Computed values

Q: What does ωB97M-V//ωB97X-D3(BJ) give for the gas-phase dissociative electron attachment e⁻ + GaMe2Ph → GaMe2 + Ph⁻ (remark: not checked against measurements)?
A: The thermochemical threshold energy at 0 K is 2.62 eV.

Q: What does r2SCAN-D4//ωB97X-D3(BJ) give for the gas-phase dissociative electron attachment e⁻ + α-terpinene → C7H9⁻ (SMILES CC1=CC=[C]CC1) + iPr (parent molecule: 1-isopropyl-4-methyl-1,3-cyclohexadiene) (remark: not checked against measurements)?
A: The thermochemical threshold energy at 0 K is 3.07 eV.

Q: What does PBE0-D3(BJ)//ωB97X-D3(BJ) give for the gas-phase dissociative electron attachment e⁻ + YCl3(NCMe) → YCl2(NCMe) + Cl⁻ (NCMe: acetonitrile) (remark: not checked against measurements)?
A: The thermochemical threshold energy at 0 K is 1.49 eV.

Task: estimate the r2SCAN-D4//ωB97X-D3(BJ) result for the gas-phase dissociative ionization e⁻ + ZrCl(NMe2)2 → ZrCl(NMe2) + NMe2⁺ + 2 e⁻ (remark: not checked against measurements; a ground state's spin is unsure; the ion is taken intact, though it has a lower isomer).
Answer: thermochemical threshold energy at 0 K 12.43 eV

Q: What does PBE0-D3(BJ)//ωB97X-D3(BJ) give for dissociative electron attachment to gas-phase Bi(SH)3 forming SH⁻ and Bi(SH)2 (remark: not checked against measurements)?
A: The thermochemical threshold energy at 0 K is 0.14 eV.

Task: estimate the PBE0-D3(BJ)//ωB97X-D3(BJ) result for the gas-phase ion-pair formation e⁻ + BH2Br → BHBr⁺ + H⁻ + e⁻ (remark: not checked against measurements).
Answer: thermochemical threshold energy at 0 K 11.27 eV

Task: estimate the CCSD(T)//ωB97X-D3(BJ) result for the gas-phase dissociative electron attachment e⁻ + PtBr(CO)2 → Pt(CO)2⁻ + Br (remark: not checked against measurements).
Answer: thermochemical threshold energy at 0 K 0.66 eV

Q: What does PBE0-D3(BJ)//ωB97X-D3(BJ) give for the gas-phase ion-pair formation e⁻ + RuMe(CO)2 → RuMe(CO)⁻ + CO⁺ + e⁻ (remark: not checked against measurements; a ground state's spin is unsure)?
A: The thermochemical threshold energy at 0 K is 14.63 eV.